Computed values

With r2SCAN, we obtain for KLiPb2S3 (space group No. 8) a ΔHf of -1.0 eV/atom.

Calculations on Cs2TeCl4I2 (space group I4/m) with PBEsol yield a lowest ω_opt(Γ) (< 0 if imaginary) of 12.47 cm^-1, an average ε∞ of 4.372 and a directionally averaged long-wavelength refractive index of 2.091.